Calculated properties

CrRuIr6 (P4/mmm) | r²SCAN | magnitude of the Ru quadrupole coupling constant: 19.1 MHz | highest nuclear quadrupole resonance frequency of ruthenium: 5.73 MHz